- triclinic KSnS$_{3}$ (P-1, #2), -4.5% equibiaxial strain in (001): HSE06 hybrid DFT calculated energy band gap 2.34 eV